Calculated properties

Formula, Space group, System, Functional, Remark, Result
elementary step Si2H6* → SiH3SiH2* + H* on F-covered Ir(111) with 7.8 preadsorbed F atoms per nm², -, simulation cell of 1.03 nm² in the surface plane, r2SCAN+rVV10//rev-vdW-DF2, the same calculation in rev-vdW-DF2 missed its lab check on clean surfaces' barriers; no saddle was found on the path; a reactant or product has no intact minimum; further bonds break past the saddle, energy of the proposed path's top relative to the gas-phase reactant -1.33 eV
RbC8, Fddd, "r2SCAN structure, axes a < b < c", r2SCAN+SOC, -, ballistic conductance per area (across the (111) plane) 0.406 ×10¹⁵ S/m²
Ce-doped wurtzite Zn0.67Mg0.33O with Ce on 4.17% of cation sites and charge-compensating vacancies on 4.17% of cation sites, -, "fully relaxed, single Zn28Mg16Ce2O48 SQS", r²SCAN, not checked against measurements, longitudinal sound speed along c at open circuit 5.86 km/s
rutile-structured TiO2 with 2 aluminum substituted for titanium and 1 missing oxygen atom per 16 formula units, -, "lowest-energy configuration found, (100) film under -1% biaxial strain, space group Cm", PBEsol, not checked against measurements; the rutile cell can't hold a distortion that may lower it, calculated band gap 1.97 eV
tetragonal WSi2, I4/mmm, -, RPBE + Boltzmann transport with electron-phonon scattering, the same calculation in r2SCAN missed its lab check, "phonon-limited resistivity at 295 K (along a) 14.4 μΩ cm; phonon-limited resistivity at 295 K (along c) 9.48 μΩ cm; phonon-limited resistivity at 295 K (from the conductivity's mean over directions) 12.3 μΩ cm; electron mean free path at 295 K, as ρλ over the phonon-limited resistivity 39.6 nm"
the reactant complex of the gas-phase reaction HfCl4 + Si(OCH3)(OSiH3)3 → Hf(CH3O)Cl3 + SiCl(OSiH3)3, -, singlet; second reactant: a molecular model of a methoxy group; surface modeled: silica, ωB97X-D3(BJ), -, Si-Cl distance (bond that the reaction forms) 3.50 Å; Si-Cl Mayer bond order (bond that the reaction forms) 0.03
gas-phase dissociative ionization e⁻ + tBuOH → CH3C(CH2)(CH3)OH + H⁺ + 2 e⁻, -, parent molecule: tert-butanol, ωB97M-V//ωB97X-D3(BJ), -, thermochemical threshold energy at 0 K 17.80 eV
gas-phase ion-pair formation e⁻ + SiHMe2 → SiHMe⁺ + CH3⁻ + e⁻, -, -, CCSD(T)//ωB97X-D3(BJ), not checked against measurements, thermochemical threshold energy at 0 K 11.03 eV
"freestanding (001)-oriented ZrO2 thin film 6 cation layers thick, cut from the ferroelectric orthorhombic Pca2_1 phase", -, "biaxially strained by +3%, bare surfaces, polar axis [001], surface polarity assigned as cut", r2SCAN+rVV10, not checked against measurements, "in-plane stress along the cell's 5.21 Å edge (of the equally strained bulk crystal, positive if tensile) 11.94 GPa; in-plane stress perpendicular to the cell's 5.21 Å edge (of the equally strained bulk crystal, positive if tensile) 10.05 GPa; in-plane shear stress magnitude along the cell's 5.21 Å edge (of the equally strained bulk crystal) 0.01 GPa"
wurtzite-structure AlN with 50% of its cation sites occupied by Sc, -, "(0001) film, -1% epitaxial strain, one Al24Sc24N48 SQS supercell", r2SCAN+rVV10, not checked against measurements, lattice constant a 3.351 Å; lattice constant c 4.923 Å
amorphous InGaZnO_x (In/Ga/Zn molar ratio 1/3/6), -, "Zn atom (neighbours O at 1.93, 1.98, 2.07 and 2.09 Å; H at 1.83 Å; nearest metal Ga at 2.84 Å; 1.83 Å from the defect) at interstitial H (charge 0; as H on metal; nearest metals Zn at 1.8 Å, Zn at 1.8 Å, Ga at 2.9 Å, Ga at 2.9 Å and Zn at 3.2 Å)", r²SCAN, a learned potential made the glass; the structure isn't a minimum in HSE06; this form is never the stable one in HSE06, net s spin on the atom (in its PAW sphere) -0.010 electrons; net p spin on the atom (in its PAW sphere) -0.001 electrons; net d spin on the atom (in its PAW sphere) 0.046 electrons
P + Tc system (two neutral atoms in free space), -, "lowest-lying state found, classical elastic scattering, repulsive part of the interaction, vs. relative kinetic energy", scalar-relativistic r2SCAN, not checked against measurements, momentum-transfer cross section (at 100 eV) 3.69 Å²; momentum-transfer cross section (at 300 eV) 2.30 Å²; momentum-transfer cross section (at 1000 eV) 1.15 Å²; momentum-transfer cross section (at 3000 eV) 0.554 Å²